Within DFT (PBE), wurtzite ZnO (P63mc) is found to have an energy of the magnesium compound's zinc blende above its rock salt in PBE of 202 meV per formula unit and an energy of the host's rock salt above its zinc blende in PBE of 292 meV per formula unit.